First-principles data

Q: What does r²SCAN give for an In atom (bonded to 6 O at 2.12 to 2.38 Å) in InGaZnO$_{4}$ quenched into the amorphous state at 270 K ps⁻¹ (undefected host, quenched structure no. 6) (remark: such values missed their lab check, which had only other elements; a learned potential made the glass)?
A: The ¹¹⁵In C_Q is -222 MHz and the electric field gradient asymmetry parameter is 0.69.